[DFT-r2SCAN] amorphous InGaZnO4 of low density (5.24 g/cm³), Zn atom (bonded to 4 O; 3.26 Å from the defect) at an O vacancy (charge 0; the missing O was bonded to 2 In and 1 Zn; nearest metals In at 1.6 Å, In at 1.7 Å, Zn at 2.2 Å, Ga at 3.2 Å and Zn at 3.3 Å) (remark: not checked against measurements; a learned potential made the glass; with the core hole its sign may differ): Zn 1s XPS binding energy shift (initial-state approximation) referenced to the mean of all Zn sites in the defect-free film = 0.29 eV, initial-state contribution to the Zn 1s binding energy shift, referenced to the same atom with no defect present = 0.20 eV
[DFT-r2SCAN] amorphous In-Zn-O with In:Zn = 1:1, Zn atom (neighbours O at 1.96, 1.97 and 2.14 Å; H at 1.63 Å; nearest metal Zn at 2.90 Å; 1.63 Å from the defect) at interstitial H (charge -1; as H on metal; nearest metals Zn at 1.6 Å, Zn at 1.8 Å, In at 2.6 Å, In at 2.8 Å and Zn at 3.2 Å) (remark: not checked against measurements; a learned potential made the glass; usually not the lowest form at this charge; includes a lasting rearrangement of the glass; without the cell's charged background, about 0.2 eV higher per unit of positive charge; with the core hole its sign may differ): Zn 1s XPS binding energy shift (initial-state approximation) referenced to the mean of all Zn sites in the defect-free film = 0.64 eV, initial-state contribution to the Zn 1s binding energy shift, referenced to the same atom with no defect present = 0.54 eV